We ran PET-OMAD-S (machine-learned potential) on tetragonal MgHgGe$_{2}$As$_{4}$ (I$\bar{4}$, no. 82) (+2.4% uniaxial strain along [001], other dimensions held) and found that its strain energy per atom is 3.175 meV/atom and its applied uniaxial stress (σ > 0 for tension) is 1.685 GPa. We ran SG4 on Pb2SeTe (R3m) and found that its volume per atom is 40 Å³ per atom. We ran PET-OMat-S (machine-learned potential) on rhombohedral HfZrSiP (R3m, no. 160) and found that its B$_{0}$ is 123 GPa. When Y2CuAu (Fm-3m) is calculated with MS-PBEl, the D(E) averaged from about 0.2 eV below to about 0.2 eV above E$_{F}$ is 0.544 states/eV per atom and the avg. Fermi velocity v$_{F}$ is 4.791 10⁵ m/s.